[HSE06] orthorhombic Ba₃Sn₂O₇ (Cmmm), biaxially strained by -1.6% in the (100) plane: longest Ba–X distance (X = first-shell neighbor) = 2.932 Å